First-principles data

single CO molecule on freestanding graphene with a pore formed by removing one six-carbon ring and substituting N for the 6 edge atoms by r2SCAN+rVV10 (remark: r2SCAN+rVV10 missed its lab check on the few such cases measured; one such state, which may not be the lowest) -> energy relative to the free gas (chemisorbed) 0.269 eV